We ran optB88-vdW on TiMoCN (space group R3m, rhombohedral) (remark: doubtful: it includes the strain energy of another functional's geometry) and found that its enthalpy of formation is -1.01 eV per atom.

We ran PBEsol on RbAgO (space group I4/mmm, tetragonal) (-1.5% biaxial strain in the (100) plane, other dimensions held) and found that its energy relative to the unstrained structure is 2.544 meV atom⁻¹ and its half-trace of the in-plane stress tensor (compression negative) is -1.072 GPa.

When a two-dimensional crystal of TiSnSe2Te2 (on the lattice of HfSnSe2Te2) is calculated with PBE, the average distance from each atom to its closest neighbor is 2.679 Å, the thickness between the outermost atoms is 3.292 Å and the average nearest-neighbor distance at the 6-coordinate Ti site is 2.708 Å.

When Na4SeSO8 (space group F222, orthorhombic) (-3.6% uniaxial strain along [100]) is calculated with r2SCAN, the longest Na bond length in the first coordination shell is 2.583 Å and the mean transverse normal strain is 1.104 %.

When KAgO (space group P63/mmc) is calculated with SevenNet-0 (machine-learned potential), the enthalpy of formation is -0.53 eV per atom.

When ScBN2 (space group Pmn2_1, orthorhombic) is calculated with r²SCAN+rVV10, the computed direct gap Eg,dir is 1.129 eV.

We ran PBEsol on Ta2Ti2CN (space group Pm, monoclinic) (remark: doubtful: it includes the strain energy of another functional's geometry) and found that its enthalpy of formation is -0.95 eV per atom.

When BeGeAs2 (space group R3m, rhombohedral) is calculated with PBE, the density of states at the Fermi level is 0.043 states/eV per atom.

When BST 50/50 (space group Cm, monoclinic) (+2% biaxial strain in the (001) plane) is calculated with PBEsol, the lowest optical phonon frequency at Γ (imaginary shown as negative) is 86.79 cm-1.

When Ni4Si3Ge (space group Pm, monoclinic) (-2.25% biaxial strain in the (001) plane, other dimensions held) is calculated with PBE, the average distance from each atom to its closest neighbor is 2.275 Å, the distance from silicon to the closest atom in its first coordination shell is 2.254 Å and the longest Si bond length in the first coordination shell is 2.676 Å.

When Hf3V2N5 (space group Immm, orthorhombic) is calculated with MACE-MPA-0 (machine-learned potential) (remark: without LO-TO splitting), the ω_max(Γ) is 549 cm-1.

When a sheet of TaSe2 (-2% uniaxial strain in its plane, at right angles to a shortest lattice vector) is calculated with PBEsol, the work function Φ is 5.41 eV.